Crystal & Symmetry & System & Functional & Surface energy [J/m2] \\
\hline
VP & I4$_1$md & (1 0 5) surface & r2SCAN & 2.3 \\
Co$_2$(CN$_2$)N & P-4m2 & (1 0 0) surface & r2SCAN & 0.9 \\
Be$_4$Ga$_2$Ge$_3$SiN$_{10}$ & C2 & (1 0 -1) surface & r2SCAN & 2.3 \\
Au$_3$AsSe$_4$ & I-42m & (0 0 1) surface & r2SCAN+D4 & 0.1 \\